DFT results

Compound & Symmetry & Method & Remark & Result \\
\hline
Si6C4SnGe & P1 & r2SCAN meta-GGA & - & maximum distance from Sn to its first-shell neighbors 2.534 angstrom \\
Cd$_3$AgCu$_3$Co & P4mm & PET-OMat-S (machine-learned potential) & not the ground state & lowest Γ-point phonon frequency excluding acoustic modes (imaginary reported as negative) 63.99 cm-1 \\